DFT results

Q: What does HSE06+D3(BJ) give for trigonal HfPt2S2Se4 (space group #164) (same cell size and shape as TiPt2S2Se4)?
A: The calculated band gap is 0.21 eV.

Task: estimate the DFT-HSE06 result for tetragonal ZrLiGe (space group #139).
Answer: calculated band gap 0.00 eV